We ran r2SCAN ΔSCF on r2SCAN+rVV10 geometries on a surface O atom (bonded to Si, and to Si of the adsorbate; 0.3 Å below the adsorbate-free surface's top heavy atom; one of 2 alike) beside the adsorbed product of the step O-H* + O-SiCl3* → (O)2SiCl2* + HCl (earlier: SiCl4 binds at O-H and loses Cl as HCl) on OH-terminated amorphous SiO<sub>2</sub> (4.1 OH nm⁻²) (surface concentration Γ = 0.69 nm⁻²) (remark: its lab check passed, but had no case like this; one small patch, and a learned potential made the glass; the surface is metastable, as it has a lower form; the product may have lower forms) and found that its O 1s core-electron binding energy (CEBE) from the adsorbate-free substrate's vacuum level on a scale anchored to one measured line is 538.55 eV, its O 1s relative binding energy (substrate line set to zero) is 0.34 eV, its initial-state contribution to the O 1s core-level shift relative to the substrate peak is 0.25 eV and its relaxation contribution to the O 1s chemical shift with respect to the substrate peak is 0.09 eV.